## bulk GaP (F-43m) in which 3.12% of the phosphorus sites are occupied by silicon (impurity density 7.7×10²⁰ cm⁻³), periodic array of neutral dopants, at the undoped r2SCAN lattice, no spin-orbit coupling
LAK on r2SCAN geometries results
remark: not checked against measurements
energy shift of the top of the valence band on doping, with the cores of the host atoms lined up: 0.175 eV
fraction of spectral weight preserved at the valence band edge: 88 %
projection of the VBM state onto Si: 6.3 %
shift of the conduction band minimum on doping, referenced to the host atomic cores: 0.044 eV
band-unfolding weight of the CBM state: 99 %
Si share of the CB edge: 0.6 %

## Ge:S (Fd-3m, [S] = 6.8×10²⁰ cm⁻³, 1.56% of Ge sites), periodic array of neutral dopants, at the undoped r2SCAN lattice, no spin-orbit coupling, conduction band edge taken at L
TASK on r2SCAN geometries results
remark: not checked against measurements; its carriers are neither clearly free nor bound
energy shift of the top of the valence band on doping, with the cores of the host atoms lined up: -0.122 eV
fraction of spectral weight preserved at the valence band edge: 95 %
projection of the VBM state onto S: 1.8 %
shift of the conduction band minimum on doping, referenced to the host atomic cores: -0.143 eV
band-unfolding weight of the CBM state: 92 %
S share of the CB edge: 2.3 %

## bismuth-doped Si₃Ge (P-4m2) containing 1.9×10²⁰ cm⁻³ of substitutional Bi_Ge (1.56% of that sublattice), ordered alloy, periodic array of neutral dopants, at the undoped r2SCAN lattice, no spin-orbit coupling
TASK on r2SCAN geometries results
remark: not checked against measurements
energy shift of the top of the valence band on doping, with the cores of the host atoms lined up: -0.008 eV
fraction of spectral weight preserved at the valence band edge: 100 %
projection of the VBM state onto Bi: 0.6 %
shift of the conduction band minimum on doping, referenced to the host atomic cores: -0.088 eV
band-unfolding weight of the CBM state: 94 %
Bi share of the CB edge: 4.0 %

## GaAlAs2 (P-4m2) with C on 3.12% of the Ga sites (3.4×10²⁰ cm⁻³), ordered alloy, periodic array of neutral dopants, at the undoped r2SCAN lattice, no spin-orbit coupling
TASK on r2SCAN geometries results
remark: not checked against measurements
energy shift of the top of the valence band on doping, with the cores of the host atoms lined up: 0.003 eV
fraction of spectral weight preserved at the valence band edge: 98 %
projection of the VBM state onto C: 0.2 %
VB edge exchange splitting (minority spin minus majority spin): 0.004 eV

## 4H-SiC (P63mc) doped with magnesium to 1.3×10²¹ cm⁻³ (2.78% of the carbon sites), periodic array of neutral dopants, site beside 4 Si (quasi-cubic), at the undoped r2SCAN lattice, site symmetry 1, no spin-orbit coupling
LAK on r2SCAN geometries results
remark: not checked against measurements; another form is close in energy, and other methods may prefer it
energy shift of the top of the valence band on doping, with the cores of the host atoms lined up: -0.127 eV
fraction of spectral weight preserved at the valence band edge: 87 %
projection of the VBM state onto Mg: 0.2 %
shift of the conduction band minimum on doping, referenced to the host atomic cores: 0.110 eV
band-unfolding weight of the CBM state: 75 %
Mg share of the CB edge: 1.2 %

## Ce_Zn-doped MgZnO₂ (Pmc21) at 6.25% site fraction, 1.3×10²¹ Ce/cm³, ordered alloy, periodic array of neutral dopants, at the undoped r2SCAN lattice, no spin-orbit coupling
DFT (r2SCAN) results
remark: not checked against measurements; dopant states pin the Fermi level, so the carrier count is an estimate
energy shift of the top of the valence band on doping, with the cores of the host atoms lined up: -0.040 eV
fraction of spectral weight preserved at the valence band edge: 89 %
projection of the VBM state onto Ce: 0.1 %
VB edge exchange splitting (minority spin minus majority spin): 0.000 eV
shift of the conduction band minimum on doping, referenced to the host atomic cores: 0.029 eV
band-unfolding weight of the CBM state: 90 %

## cubic SrTiO3 (Pm-3m) with Zr on 12.5% of the Ti sites (2.1×10²¹ cm⁻³), periodic array of neutral dopants, at the undoped r2SCAN lattice, no spin-orbit coupling
TASK on r2SCAN geometries results
remark: not checked against measurements; forms that distort the whole host were lower
energy shift of the top of the valence band on doping, with the cores of the host atoms lined up: -0.051 eV
fraction of spectral weight preserved at the valence band edge: 99 %
projection of the VBM state onto Zr: 0.0 %
shift of the conduction band minimum on doping, referenced to the host atomic cores: 0.062 eV
band-unfolding weight of the CBM state: 70 %
Zr share of the CB edge: 0.5 %

## GaAs (F-43m) with Zr on 1.56% of the Ga sites (3.4×10²⁰ cm⁻³), periodic array of neutral dopants, at the undoped r2SCAN lattice, no spin-orbit coupling
TASK on r2SCAN geometries results
remark: not checked against measurements
energy shift of the top of the valence band on doping, with the cores of the host atoms lined up: -0.048 eV
fraction of spectral weight preserved at the valence band edge: 97 %
projection of the VBM state onto Zr: 1.1 %
VB edge exchange splitting (minority spin minus majority spin): 0.007 eV
shift of the conduction band minimum on doping, referenced to the host atomic cores: 0.018 eV
band-unfolding weight of the CBM state: 95 %